Simulation summary

r²SCAN gives FeCo4 (space group No. 12) a plasma frequency of 7.46 eV, a rms Fermi velocity of 5.52 ×10⁵ m/s, a resistivity times mean free path of 6.48 ×10⁻¹⁶ Ω m², a lowest plasma frequency of 7.20 eV, a highest plasma frequency of 7.87 eV and a resistivity times mean free path along best axis of 5.56 ×10⁻¹⁶ Ω m².
r²SCAN+U gives CaPuV2O8 (space group No. 119) a formation energy of -2.95 eV per atom.